With revPBE, we obtain for a two-dimensional crystal of BiAs₂SbSe₃Te₃ a hole mass (harmonic mean over directions) of 0.367 m_e.
With PBEsol+D3, we obtain for a two-dimensional crystal of α-MgCl₂ (2 monolayers) a hole mass (harmonic mean over directions) of 6.992 m_e.
Calculations on Hf₃Zr₃N₆SO₂ in Cm, #8 with r²SCAN yield a hole mass (harmonic mean over directions) of 0.690 m_e and an energy of mixing from HfZrN2O and HfZrN2S in the Cm structure of 65.53 meV/atom.
Calculations on a two-dimensional crystal of ZnGa₂S₄ in R3̄m, #166 (2 monolayers) with revPBE+D3(BJ) yield a hole mass (harmonic mean over directions) of 0.607 m_e.